Computed values

We ran PET-OMat-S (machine-learned potential) on TaCrNi6 (Pmm2) and found that its formation energy is -0.17 eV per atom.
When YCr$_2$Si$_2$ (#139) is calculated with PBEsol, the formation energy is -0.51 eV per atom.
When Rb$_4$ZrTiAs$_4$ (#23) is calculated with HSE06, the formation energy is -0.77 eV per atom.
When Rh3IrAl4 (P4/mmm) is calculated with HSE06, the formation energy is -1.31 eV per atom.
When Mg$_3$NbAu$_4$ (#123) is calculated with OFR2, the formation energy is -0.43 eV per atom.
We ran PBEsol on Tl$_2$PbBr$_4$ (#12) and found that its formation energy is -0.95 eV per atom.
We ran GAM on W$_2$Fe$_3$As (#194) (remark: doubtful: it includes the strain energy of another functional's geometry) and found that its formation energy is 0.05 eV per atom.
We ran r2SCAN on Zn3Hg2S4Se (I-4m2) and found that its formation energy is -0.64 eV per atom.
When HfVCSi (#160) is calculated with TPSS (remark: doubtful: it includes the strain energy of another functional's geometry), the formation energy is -0.55 eV per atom.
We ran PBEsol on CaEu$_2$Al$_6$Ge$_6$ (#162) and found that its formation energy is -0.45 eV per atom.
We ran HSE06 on La$_5$Pb$_2$O$_{12}$ (#12) and found that its formation energy is -2.52 eV per atom.
When YbGaO$_3$ (#62) is calculated with PBEsol (remark: doubtful: a missing or small moment may come from starting with too little spin, or none), the formation energy is -2.44 eV per atom.
When a sheet of ZrSnSSe3 is calculated with LDA, the formation energy is -0.81 eV per atom.
We ran PET-OMat-S (machine-learned potential) on PdCo$_2$PtIn$_2$ (#156) and found that its formation energy is -0.02 eV per atom.
When SiGe7 (Cm) is calculated with PET-OMAD-S (machine-learned potential), the formation energy is 0.01 eV per atom.
When NbMoSe4 (Pmmn) is calculated with GAM (remark: doubtful: it includes the strain energy of another functional's geometry), the formation energy is -0.32 eV per atom.